Computed values

ScHCl2 in #71 by r2SCAN+rVV10 → V/N 20.8 Å³ per atom
Be6Ir3Os4Re2 in #139 by r2SCAN meta-GGA → V/N 11.6 Å³ per atom